{"compound": "erbium-doped wurtzite GaN (4.17% of cation sites)", "system": "zero stress, single Ga₄₆Er₂N₄₈ SQS, lowest-energy unconstrained switching path found, 48 f.u. reversed", "method": "r2SCAN+rVV10", "remark": "4f levels left out", "VTS per cation [Å³]": 23.67, "c/a ratio at the saddle point": 1.652, "theoretical Eg (at the transition state) [eV]": 2.17}
{"compound": "4H-SiC", "system": "(P_Si + v_C) complex, 4H polytype, charge +2, spin 1/2, on the quasi-cubic site of C and the quasi-cubic site of Si, about C3v symmetry, nucleus: Si with 4 C at 1.87 to 1.88 Å, 5.16 Å from the atom with the most spin", "method": "PBEsol on HSE06 geometries", "spin-up minus spin-down electron count in the atom's Voronoi cell [electrons]": 0.005}
{"compound": "HfZrO4", "space_group": "Pc", "system": "La on Hf's site, polar orthorhombic phase, Hf and Zr in alternate (001) planes, charge 0, spin 1/2, about C1 symmetry, nucleus: O with 1 Hf at 2.02 Å, 1 Zr at 2.15 Å, 1 O at 2.28 Å and 1 La at 2.51 Å, 2.28 Å from the atom with the most spin", "method": "r2SCAN on HSE06 geometries", "remark": "a lower, rearranged state exists; the defect's images may have set the spin's place", "oxygen-17 quadrupole coupling constant (QCC) [MHz]": -5.90, "spin-up minus spin-down electron count in the atom's Voronoi cell [electrons]": 0.381}
{"compound": "gas-phase dissociative ionization e⁻ + SiMe2Cl → SiMeCl + CH3⁺ + 2 e⁻", "method": "B2GP-PLYP-D3(BJ)//ωB97X-D3(BJ)", "remark": "not checked against measurements", "thermochemical reaction threshold ΔE(0 K) [eV]": 12.18}
{"compound": "amorphous SiO2 with 4.1 OH per nm²", "system": "band of the symmetric C-H stretch of CH3 bonded to C (one mode per cell) at the reacting site after the step O-H* + Si(nPr)(OMe)3 → O-Si(nPr)(OMe)2* + MeOH, 1.5 nm² cell", "method": "rev-vdW-DF2", "remark": "not checked against measurements; one small patch, and a learned potential made the glass; the product may have lower forms", "IIR per cell (E ⊥ surface) [km/mol]": 19}
{"compound": "the gas-phase dissociative electron attachment e⁻ + Sb(SiH3)2 → Sb(SiH3)⁻ + SiH3", "method": "PBE0-D3(BJ)//ωB97X-D3(BJ)", "remark": "not checked against measurements", "thermochemical reaction threshold ΔE(0 K) [eV]": 0.73}
{"compound": "the aqueous conversion of [NbO(OH)3(H2O)2] (octahedral, singlet) to [NbO(OH)3(H2O)] (trigonal bipyramidal, singlet)", "system": "balanced by liquid water", "method": "ωB97M-V/SMD//B3LYP-D4 with 12 explicit outer waters and a learned potential's vibrations", "remark": "not checked against measurements; unsure by about 10 kJ/mol", "standard Gibbs energy difference (products − reactants) at 25 °C [kJ mol⁻¹]": 29.0}
{"compound": "m-HfO₂(001) on a-SiO₂", "system": "Hf atom (bonded to 7 O at 2.04 to 2.43 Å; 2.5 Å from the defect's centre; 0.7 Å into the monoclinic HfO2 from the interface) at interstitial H (charge +1; 0.4 Å into the amorphous SiO2 from the interface) in a stack", "method": "PBEsol ΔSCF on HSE06 geometries", "remark": "atoms' shifts narrowly missed their lab check; one small model of the interface; the frozen core made Hf's shifts 21% too large in test molecules", "EB(Hf 4f, with defect) − EB(Hf 4f, same atom without defect) [eV]": 0.68, "initial-state contribution to the Hf 4f core-level shift relative to the same atom without the defect [eV]": 0.69, "final-state term of ΔEB(Hf 4f) relative to the same atom in the defect-free model [eV]": -0.01}